First-principles data

LaNi2Al9 (space group P6/mmm)
functional: DFT (r2SCAN)
width of hyperbolic range: 0.00 eV
mean interband ε2 from 800 to 2500 nm: 45

LaCu (space group Cmcm)
functional: DFT (r2SCAN)
width of hyperbolic range: 0.00 eV
mean interband ε2 from 800 to 2500 nm: 48

YScPtAg (space group P4mm)
functional: DFT (r2SCAN)
width of hyperbolic range: 0.00 eV
mean interband ε2 from 800 to 2500 nm: 18

Zr4AuC2Bi (space group P-6m2)
functional: DFT (r2SCAN)
width of hyperbolic range: 0.00 eV
mean interband ε2 from 800 to 2500 nm: 42

Nb2CoPt (space group P4/mmm)
functional: DFT (r2SCAN)
width of hyperbolic range: 0.00 eV
mean interband ε2 from 800 to 2500 nm: 45

Li5Pt2Si (space group P-4m2)
functional: DFT (r2SCAN)
width of hyperbolic range: 0.00 eV
mean interband ε2 from 800 to 2500 nm: 41

SrNi4As2 (space group Cmmm)
functional: DFT (r2SCAN)
width of hyperbolic range: 0.00 eV
mean interband ε2 from 800 to 2500 nm: 28

Fe2CuGa (space group P4/mmm)
functional: DFT (r2SCAN)
width of hyperbolic range: 0.00 eV
mean interband ε2 from 800 to 2500 nm: 28

Y6Bi2Sb3Te (space group C2/m)
functional: r2SCAN+rVV10
width of hyperbolic range: 0.00 eV
mean interband ε2 from 800 to 2500 nm: 4.2

LaMg5Sn2 (space group Immm)
functional: DFT (r2SCAN)
width of hyperbolic range: 0.00 eV
mean interband ε2 from 800 to 2500 nm: 39

YCu4ZnGa2 (space group R-3m)
functional: DFT (r2SCAN)
width of hyperbolic range: 0.00 eV
mean interband ε2 from 800 to 2500 nm: 44

CaIrSn (space group P-62m)
functional: DFT (r2SCAN)
width of hyperbolic range: 0.00 eV
mean interband ε2 from 800 to 2500 nm: 40

MgHfP2 (space group R-3m)
functional: DFT (r2SCAN)
width of hyperbolic range: 0.00 eV
mean interband ε2 from 800 to 2500 nm: 2.8

Mg8Pd2Sn3 (space group Cmmm)
functional: DFT (r2SCAN)
width of hyperbolic range: 0.00 eV
mean interband ε2 from 800 to 2500 nm: 52

Ca2Pt3AgSn4 (space group P-4m2)
functional: DFT (r2SCAN)
width of hyperbolic range: 0.00 eV
mean interband ε2 from 800 to 2500 nm: 34

YAuZn (space group P6_3/mmc)
functional: DFT (r2SCAN)
width of hyperbolic range: 0.00 eV
mean interband ε2 from 800 to 2500 nm: 33